hydroxyl-terminated MgO(111) slab (13.1 bridging OH/nm²) that has adsorbed 6.6 HCl/nm², 0.92 nm² cell
functional: r2SCAN+rVV10
remark: a rebuilt layer, which a real surface needn't reach
mean q_Bader(O) before modification, lifted surface O bonded to 1 added H atoms: -1.43 e
post-modification mean Bader charge, lifted surface O bonded to 1 added H: -1.30 e
average pre-modification O–Mg bond distance over the unbroken backbonds of lifted surface O coordinated to 1 added H: 2.015 Å
avg. O–Mg backbond length, post-modification (intact bonds only, raised surface O with 1 added H attached): 2.001 Å

perovskite BaZrO3 with 1 Mg for Zr and 2 Nb for Zr in 8 formula units, lowest arrangement found, stress-free, space group P4/m, pseudocubic axes a ≤ b ≤ c
functional: LDA
remark: the same calculation in PBEsol on the r2SCAN+rVV10 structure missed its lab check
optical relative permittivity parallel to a: 4.99
ε^∞_bb: 4.99
cc component of the high-frequency dielectric tensor ε∞: 5.03

adsorbed SiCl₂OCH₃ on the silicon-terminated (210) surface of HfSi (indexed with b < c < a)
functional: rev-vdW-DF2
d(O_ads–Hf_surf), shortest: 2.26 Å
d(Si_ads–Hf_surf), shortest: 2.62 Å
d(Cl_ads–Hf_surf), shortest: 2.70 Å
C–H bond distance in the adsorbate: 1.10 Å
C–O bond distance in the adsorbate: 1.45 Å
O–Si bond distance in the adsorbate: 1.76 Å

amorphous indium-zinc oxide (1:2 In:Zn), O atom (bonded to 2 In and 2 Zn; 3.08 Å from the defect) at an O vacancy (charge 0; the missing O was bonded to 4 Zn; nearest metals Zn at 1.6 Å, Zn at 1.7 Å, Zn at 1.8 Å, Zn at 2.4 Å and Zn at 3.4 Å)
functional: LAK on r2SCAN geometries
remark: such values missed their lab check; a learned potential made the glass
¹⁷O quadrupole coupling constant (C_Q): -2.01 MHz

freestanding (001)-oriented film of SnO₂ in the α-PbO₂ structure (Pbcn, 6 cation layers thick), indexed on a 4.7 × 5.7 × 5.2 Å cell, 2×1 cell, with 3 HF taken up on each face per 54 Å² cell
functional: r2SCAN+rVV10
remark: not checked against measurements
surface stress fxx (x along the 9.45 Å cell edge, tensile > 0): 0.76 N/m
surface stress τ transverse to the 9.45 Å unit-cell edge (τ > 0 tensile): 0.49 N/m
shear surface stress along the 9.45 Å cell edge (absolute value): 0.00 N/m

wurtzite gallium mononitride in P6₃mc, no. 186, Nᵢ-Fe(Ga) pair, charge 0, spin 2, about Cs symmetry, nucleus: N with 3 Ga at 1.92 to 1.95 Å and 1 Fe at 1.99 Å, 1.99 Å from the atom with the most spin, mean of 2 alike
functional: HSE06
principal component of A(¹⁴N) with the smallest absolute value: 4.02 MHz
¹⁴N HFC principal value Aii (second largest in magnitude): 4.64 MHz
largest-magnitude principal component of the nitrogen-14 hyperfine interaction: 7.16 MHz
core-polarization correction to the ¹⁴N Fermi-contact hyperfine coupling: -1.26 MHz

elementary step HCHO* → CH₂* + O* on Cl-covered Ru(0001) with 5.9 preadsorbed Cl atoms per nm², 1.02 nm² cell
functional: optB88-vdW//rev-vdW-DF2
remark: the same calculation in rev-vdW-DF2 missed its lab check on clean surfaces' barriers
intrinsic activation energy of the surface step, from the adsorbed reactant: 0.99 eV
reverse activation energy relative to the separately adsorbed products: 1.80 eV
ΔETS relative to the clean surface (gas-phase reference for both): 0.63 eV

gas-phase ligand-exchange reaction Ga(CH₃)₃ + SiF₄ → Ga(CH₃)₂F + SiF₃CH₃
functional: PW6B95-D3(BJ)//ωB97X-D3(BJ)
remark: not checked against measurements
enthalpic barrier at 298 K from infinitely separated reactants along the singlet reaction path: 63.7 kJ mol⁻¹

Ta₄N₃ in I4/mmm, no. 139, Hf(Ta), vacancy-ordered rock-salt structure, the lowest of the inequivalent sites
functional: r2SCAN
Hf Bader charge: 1.86 e
atomic magnetic moment of hafnium: 0 μB
V_rel: 2.1 Å³
closest Hf-N contact: 2.21 Å

hydroxylated monoclinic ZrO2(001), with 7.5 bridging OH per nm², etch step *Zr + *OH + HF(g) + NH3(g) → *Zr-F + H2O(g) + NH3(g) (HF turning OH into H2O, with NH3 as the proton's relay), 1.07 nm² cell
functional: rev-vdW-DF2//r2SCAN+rVV10
remark: not checked against measurements; a better way to the gas may need less; the product is barely a minimum
total desorption energy of the two gaseous products: 1.72 eV

breaking of the Ge-Si bond in a cluster model of SiGe, GeH(SiH₃)(OH)-SiH₃, on reaction with NH₂O⁻ in the aqueous phase, 3 further explicit waters, etchant at 1 mol/L, direct path with no adduct
functional: PBE0-D3(BJ)/SMD//B3LYP-D4
remark: this method missed its lab check
complexation free energy at 25 °C (reactant complex minus separated reactants): -1.5 kJ mol⁻¹
Gibbs free energy of the intermediate (bond cleaved, new group on the central atom) relative to the separated reactants at 25 °C: 73.7 kJ mol⁻¹
TS2 free energy referenced to the free reactants (H-transfer step, T = 25 °C): 84.6 kJ mol⁻¹
Gibbs free energy of the product complex relative to the separated reactants at 25 °C: 8.2 kJ mol⁻¹

cobalt monoaluminide (CoAl) in Pm3̄m, no. 221, chemical (antisite) disorder, long-range order parameter 0.75, where 1 is ordered and 0 random, begun with parallel moments, atoms at rest, averaged over directions
functional: PBEsol + Kubo-Greenwood
remark: not checked against measurements; functionals differ widely on it; from only two cells
residual resistivity ρ_↑ of the spin channel parallel to the initial magnetic moments: 160 micro-ohm cm
residual resistivity ρ_↓ of the spin channel antiparallel to the initial magnetic moments: 640 micro-ohm cm

amorphous In-Ga oxide (In:Ga = 1:1), O atom (bonded to 2 In and 1 Ga at 1.81 to 2.10 Å), defect-free, quenched sample 7
functional: r2SCAN with semicore states
remark: such values missed their lab check; a learned potential made the glass
¹⁷O quadrupole coupling constant (C_Q): 4.95 MHz

Si0.5Ge0.5(100)-(2×1), with one H on each dimer atom, etch step (*GeH)(*Si)2SiH + F2(g) → (*GeH)(*Si)SiHF + *SiF (F2 breaking the Si-Si back bond), at the Si that starts bonded to H at 1.49, Si at 2.35, Si at 2.36 and Ge at 2.46 Å, whose 2.36 Å bond breaks, 1.22 nm² cell
functional: HSE06-D3(BJ)//r2SCAN+rVV10
remark: its k-points omit Γ, so the gap may be too wide; one random arrangement of the alloy
computed pre-reaction bandgap of the thin slab with surface states: 2.07 eV
slab valence band maximum (VBM) including surface states, relative to vacuum, before reaction: -5.26 eV
LUMO level of the slab before the etch step (E_vac = 0): -3.19 eV
computed electronic band gap of the thin slab model at the end of the step, including surface states, with any evolved gas removed: 2.13 eV
position of the slab's highest occupied electronic level after the step and loss of any gaseous product (vacuum level set to zero): -5.54 eV
E_LUMO − E_vac of the slab (after the step, any gaseous product desorbed): -3.41 eV

bilayer of GaSe-type In2SeTe (Se-In-In-Te from the bottom) sliding from AbbA BccB to AbbA CaaC stacking, sites lettered from the bottom, anions in capitals
functional: HSE06-D3(BJ) on r2SCAN+rVV10 geometries
remark: not checked against measurements
electrostatic potential step change (top − bottom, in vacuum): 13.5 mV
switchable 2D polarization (half the absolute change in out-of-plane dipole moment per unit area): 0.060 pC/m

amorphous indium-gallium oxide (1:5 In:Ga), Ga atom (with a share of the trapped electrons; neighbours O at 1.89, 1.95 and 1.97 Å; nearest metal Ga at 2.52 Å; 1.97 Å from the defect) at an O vacancy holding one H (charge -1; as H on metal; the missing O was bonded to 1 In and 2 Ga; nearest metals Ga at 1.3 Å, Ga at 2.0 Å, In at 2.2 Å, Ga at 3.5 Å and Ga at 3.6 Å)
functional: r2SCAN
remark: not checked against measurements; a learned potential made the glass; metals trap two of the electrons, and in HSE06 such forms are almost never as stable as charge +1; without the cell's charged background, about 0.2 eV higher per unit of positive charge; with the core hole its sign may differ
ΔEB(Ga 1s, initial state) with respect to the pristine-film Ga average: -0.67 eV
defect-induced initial-state shift in the Ga 1s binding energy of the same atom: -0.56 eV